Calculations on the (100) surface of Ag5Al4 (I4/mmm) (8.7 Å film) with PBEsol yield a theoretical E_gap of 0.00 eV.
Calculations on the (100) face of YFe2BSi (I4mm) (3.7 Å film) with r2SCAN yield a theoretical E_gap of 0.00 eV.